DFT results

AlInO₃ in P6₃/mmc, face: (1 0 0), atoms: as cut by a search for surface states (r2SCAN) => computed part of the gap that surface states fill 2.05 eV, computed reach of filled surface states into the gap 0.88 eV, computed reach of empty surface states into the gap 1.17 eV